First-principles data

According to r²SCAN, an O atom (bonded to 2 Ga and 1 Zn at 1.84 to 1.92 Å) in amorphous InGaZnO₄ (a-InGaZnO₄) (sample 4, generated by quenching, no defect introduced) (remark: such values missed their lab check; a learned potential made the glass) has a ¹⁷O quadrupole coupling C_Q (eQV_zz/h) of 4.64 MHz and a quadrupolar asymmetry of 0.30.